- hexagonal Li<sub>3</sub>P in P6<sub>3</sub>/mmc, hexagonal: PBE theoretical band gap E<sub>g</sub> 0.68 eV
- Au<sub>2</sub>Bi in P6<sub>3</sub>/mmc, hexagonal: WC theoretical band gap E<sub>g</sub> 0.00 eV; vs measured: Au2Bi (phase not stated): band gap 0 eV (a metal, no gap)
- Ge<sub>3</sub>Si in R3m, rhombohedral, +2.4% biaxial strain in the (11-20) plane: HSEsol (remark: doubtful: the step to a band edge, which was taken from another method's bands, may not hold here) theoretical band gap E<sub>g</sub> 0.48 eV
- Sn<sub>5</sub>Ge<sub>11</sub> in Pm, monoclinic, +0.8% biaxial strain in the (001) plane: r²SCAN theoretical band gap E<sub>g</sub> 0.00 eV
- Al2AsSb in P-4m2: PBE theoretical band gap E<sub>g</sub> 0.73 eV
- Ge<sub>3</sub>Sn in P-3m1, trigonal, +0.8% biaxial strain in the (0001) plane: PBE0 (remark: doubtful: the step to a band edge, which was taken from another method's bands, may not hold here) theoretical band gap E<sub>g</sub> 0.61 eV
- Sn<sub>3</sub>GeO<sub>8</sub> in P2, monoclinic: LAK theoretical band gap E<sub>g</sub> 2.21 eV
- Ge<sub>8</sub>SSe<sub>7</sub> in Pm, monoclinic, -3% biaxial strain in the (001) plane: LAK theoretical band gap E<sub>g</sub> 0.39 eV
- InGaAs<sub>2</sub> in P3m1, trigonal: vdW-DF-cx theoretical band gap E<sub>g</sub> 0.00 eV; vs measured: Ga0.5In0.5As (alloy, F-43m): band gap 0.72 eV (polycrystal, 300 K, direct, n = 5e16 to 2.5e18 cm-3, photoconductivity)
- Cd<sub>5</sub>S<sub>2</sub>SeTe<sub>2</sub> in I-4m2, tetragonal: PBE theoretical band gap E<sub>g</sub> 0.37 eV
- GaAlN<sub>2</sub> in P3m1, trigonal: HSE06 theoretical band gap E<sub>g</sub> 4.23 eV
- SiGeO<sub>4</sub> in Cmmm, orthorhombic, on the lattice of SiSnO4: HSE03 theoretical band gap E<sub>g</sub> 2.69 eV